{"compound": "LiGaHfCl6", "space_group": "P-31c", "method": "r2SCAN+rVV10", "me* in the ab plane [m₀]": 1.4, "effective mass of electrons along the crystallographic c axis [m₀]": 0.91}
{"compound": "Hf2ZrN", "space_group": "No. 65", "method": "r2SCAN", "imaginary part of the dielectric constant due to interband transitions at 3 eV": 13, "imaginary part of the dielectric constant due to interband transitions at 5 eV": 5.7}
{"compound": "La2CuGa3Al4", "space_group": "P-4m2", "method": "r2SCAN", "average volume of lanthanum atoms by Bader partitioning [Å³]": 23.0, "average volume of copper atoms by Bader partitioning [Å³]": 21.1, "average volume of gallium atoms by Bader partitioning [Å³]": 27.2, "average volume of aluminum atoms by Bader partitioning [Å³]": 12.4}
{"compound": "Sr2NpS4", "space_group": "No. 55", "system": "237Np Mössbauer parameters", "method": "r2SCAN+rVV10", "Np isomer shift δ (vs. NpAl2) [mm/s]": -4}
{"compound": "La3Rh2PtIn3", "space_group": "No. 189", "method": "r2SCAN", "atomic volume [Å3/atom]": 23.5}
{"compound": "Mg3IrO6", "space_group": "No. 148", "method": "r2SCAN", "average volume of magnesium atoms by Bader partitioning [Å³]": 4.8, "average volume of iridium atoms by Bader partitioning [Å³]": 10.4, "average volume of oxygen atoms by Bader partitioning [Å³]": 13.9}
{"compound": "DyVO4", "space_group": "No. 141", "method": "r2SCAN", "average volume of dysprosium atoms by Bader partitioning [Å³]": 12.9, "average volume of vanadium atoms by Bader partitioning [Å³]": 7.4, "average volume of oxygen atoms by Bader partitioning [Å³]": 14.8}
{"compound": "Zr2Ni9Ge", "space_group": "No. 123", "method": "r2SCAN", "E_form [eV/atom]": -0.35}